{"compound": "bilayer of α-In2Se3-type Ga2Te3 (fourfold side down) on α-In2Se3-type Ga2Te3 (fourfold side up) in AcBbA AbBcA stacking", "system": "site order: bottom to top, uppercase = anion", "method": "optB86b-vdW", "remark": "not checked against measurements; rough, as the gap is nearly or fully closed; a layer's own planes slip at some shifts, so it may keep its form only by symmetry; sensitive to the choice of valence shells", "bilayer energy minus that of the AcBbA BcCaB stacking order [meV per unit cell]": 97.51, "perpendicular distance between facing atomic planes of neighbouring layers [Å]": 4.212}